Computed values

## c-boron nitride, vanadium atom occupying a boron lattice site, charge 0, spin 1, about Td symmetry, nucleus: B with 4 N at 1.55 to 1.57 Å, 4.44 Å from the atom with the most spin, mean of 12 alike
DD-PBE0 on HSE06 geometries results
a_iso(¹¹B): 0.13 MHz
¹¹B anisotropic hyperfine constant b (A∥ = a + 2b): 0.27 MHz
boron-11 quadrupole coupling constant (QCC): -0.10 MHz
local spin population from Voronoi analysis: 0.000 electrons

## gallium nitride (GaN), boron atom occupying a gallium lattice site adjacent to a lithium atom occupying a gallium lattice site (B_Ga–Li_Ga), charge -1, spin 1/2, about C1 symmetry, nucleus: B with 4 N at 1.61 to 1.66 Å, part of the defect, 1.61 Å from the atom with the most spin
r2SCAN on HSE06 geometries results
remark: in a test radical the isotropic part was over 25% off the all-electron value
a_iso(¹¹B): -24.9 MHz
¹¹B anisotropic hyperfine constant b (A∥ = a + 2b): 2.36 MHz

## carbon (C) (space group Fd-3m, cubic), boron at a substitutional site adjacent to silicon at a substitutional site (B_C–Si_C), charge 0, spin 1/2, about C3v symmetry, nucleus: B with 3 C at 1.54 Å and 1 Si at 1.83 Å, part of the defect and with the most spin
DFT-HSE06 results
remark: in a test radical the isotropic part was over 25% off the all-electron value
a_iso(¹¹B): 23.4 MHz
¹¹B anisotropic hyperfine constant b (A∥ = a + 2b): 28.7 MHz

## 4H-silicon carbide (space group P6_3mc, hexagonal), boron atom occupying a silicon lattice site adjacent to a fluorine atom occupying a carbon lattice site (B_Si–F_C), 4H polytype, charge +1, spin 1/2, on the hexagonal site of Si and the quasi-cubic site of C, about C1 symmetry, nucleus: B with 3 C at 1.63 to 1.64 Å, part of the defect, 3.68 Å from the atom with the most spin
PBEsol on HSE06 geometries results
remark: this charge is never the stable one
a_iso(¹¹B): 6.60 MHz
¹¹B anisotropic hyperfine constant b (A∥ = a + 2b): 4.07 MHz
boron-11 quadrupole coupling constant (QCC): 3.66 MHz
local spin population from Voronoi analysis: 0.061 electrons